Computed values

compound; symmetry; system; theory; formation energy [eV]
In₃Ga₃P₂Sb₄; P2; neutral phosphorus vacancy (site 1 of 2), relative to the pure elements, supercell of 24 atoms; PET-OMat-S (machine-learned potential); 1.6